Q: What does HSE06 on r2SCAN geometries give for zirconium interstitial at the extrinsic Frank partial in silicon (Si) in Fd-3m (Burgers vector 1/3⟨111⟩, line along ⟨110⟩, fault plane (111), core structure: 5/7 ring, with every atom fourfold, one defect per 15.4 Å of line) (remark: the same calculation in r2SCAN missed its lab check)?
A: The binding energy to the dislocation (positive = attractive) for a mid-gap Fermi level, charge state 0 at the core and +1 in the bulk is 1.66 eV, the E_b to the dislocation (q = +1, E_b > 0 attractive) is 1.58 eV and the E_b to the dislocation (q = 0, E_b > 0 attractive) is 2.03 eV.

Task: estimate the DFT-r2SCAN result for substitutional V on the Si site at the Si-core 90° Shockley partial in the basal plane of silicon carbide (SiC) in P63mc (4H polytype, Burgers vector 1/3⟨1-100⟩, line along ⟨11-20⟩, glide plane (0001), core structure: glide set, with the single-period reconstruction, one defect per 12.3 Å of line) (remark: this method missed its lab check in Si).
Answer: defect–dislocation binding energy at E_F = E_V + 0.51 eV, positive for attraction 0.84 eV and defect–dislocation binding energy at E_F = E_V + 2.07 eV, positive for attraction 1.04 eV